DFT results

When the (110) surface plane of sodium cuprate(III) (Cmcm, #63) is calculated with r²SCAN+U, the specific surface energy is 0.30 J m⁻².
When the (011) surface of La3Ru (Pnma) is calculated with r²SCAN, the specific surface energy is 0.71 J m⁻².
We ran r²SCAN on InScSe$_2$ (0001) (P6$_3$/mmc, #194) (remark: may be polar) and found that its specific surface energy is 0.52 J m⁻².
We ran r²SCAN on the (210) surface of Ta3NbNi2 (Fd-3m) (no spin) and found that its specific surface energy is 2.55 J m⁻².
When Hf$_9$N$_{24}$Ta$_7$ (101) (C2, #5) is calculated with r²SCAN, the specific surface energy is 1.75 J m⁻².
We ran r²SCAN on the (221) surface of YNi4Ru (Cmmm) and found that its specific surface energy is 2.10 J m⁻².
When ordered Hg$_{0.8}$Cd$_{0.2}$Se (116) (I$\bar{4}$m2, #119) is calculated with r²SCAN+rVV10, the specific surface energy is 0.36 J m⁻².
When AsNb$_3$S$_6$ (0001) (P6$_3$/mcm, #193) (alternative termination) is calculated with r²SCAN (remark: may be polar), the specific surface energy is 0.46 J m⁻².
We ran r²SCAN on the (101) surface of Na2Tl5Ag3Mg2Hg2S14 (P21) and found that its specific surface energy is 0.29 J m⁻².
When Ac$_2$AlFeO$_6$ (11$\bar{2}$0) (R$\bar{3}$, #148) is calculated with r²SCAN+U, the specific surface energy is 1.37 J m⁻².
We ran r²SCAN on CoFe$_3$ (100) (P4/mmm, #123) and found that its specific surface energy is 2.66 J m⁻².
When silver nickel oxide (101) (Pmmn, #59) is calculated with r²SCAN, the specific surface energy is 1.14 J m⁻².